First-principles data

Formula	Space group	Case	Method	net spin magnetic moment per cell [μB]	Maximum spin magnetic moment on a single atom [μB]
Mg2SiO4 (dimagnesium silicate)	P-3m1	Pt atom occupying a Mg lattice site (Pt_Mg) (site 2 of 2), 25% Pt substitution	MS-B86bl	2	1.305